Simulation summary

Sc<sub>2</sub>V<sub>3</sub>O<sub>8</sub>(100) surface in C2/m, No. 12, 9.9 Å film by r²SCAN => net magnetization 0.38 Bohr magnetons per atom
NaCrSe2 in R3m, (11-20) surface, 9.3 Å film by PBEsol => net magnetization 0.75 Bohr magnetons per atom
gadolinium chromate(V) (GdCrO<sub>4</sub>), (110) surface slab, about 10 Å thick by PBEsol => net magnetization 1.33 Bohr magnetons per atom
Ru2Co3Ni in P3m1 by HSEsol (remark: doubtful: the cells may be in different spin or electronic states, so their differences needn't come from the stated change) => net magnetization 1.13 Bohr magnetons per atom
PrIrGe(010) surface in Pnma, No. 62, 4.4 Å film by GAM => net magnetization 0.88 Bohr magnetons per atom
RhPtNi<sub>2</sub>(100) surface in I-4m2, No. 119, 3.6 Å film by PBEsol => net magnetization 0.61 Bohr magnetons per atom
triiron aluminide (Fe<sub>3</sub>Al) in Cmcm, No. 63 by PBEsol => net magnetization 1.59 Bohr magnetons per atom [measured: Fe3Al (Fm-3m): saturation moment per atom 1.3 μB]
Co<sub>7</sub>Ag in Cm, No. 8 by r²SCAN => net magnetization 1.57 Bohr magnetons per atom
TiHg(110) surface in P4/mmm, No. 123, 12.7 Å film by HISS => net magnetization 0.73 Bohr magnetons per atom
BaRhPdSb<sub>2</sub>, (100) surface slab, about 9 Å thick (on the ordered crystal's own axes), with Co for the outermost Rh by LDA => net magnetization 0.07 Bohr magnetons per atom
Cr2Co3Ir3 in Fmmm by BLYP (remark: doubtful) => net magnetization 0.01 Bohr magnetons per atom
MnIrCoAl(110) surface in F-43m, No. 216, 8.3 Å film by HSE06 => net magnetization 1.39 Bohr magnetons per atom